Computed values

r2SCAN+D4 gives IrCuH8 (#82) a magnetic moment of 0.00 Bohr magnetons per atom. r2SCAN predicts that SrHf(BO3)2 (P21/m) has a magnetic moment of 0.00 Bohr magnetons per atom. r2SCAN predicts that Cu2HfGa (#225) has a magnetic moment of 0.00 Bohr magnetons per atom. r2SCAN+rVV10 predicts that BaSe (#194) has a magnetic moment of 0.00 Bohr magnetons per atom. HSE06 gives LiSrP (#187) a magnetic moment of 0.00 Bohr magnetons per atom. PBE predicts that Cs2PbTe2 (Cmc21) has a magnetic moment of 0.00 Bohr magnetons per atom. r2SCAN+U predicts that Li2TiO3 (#12) has a magnetic moment of 0.00 Bohr magnetons per atom. PBE predicts that Sr3Bi2 (R-3c) has a magnetic moment of 0.00 Bohr magnetons per atom.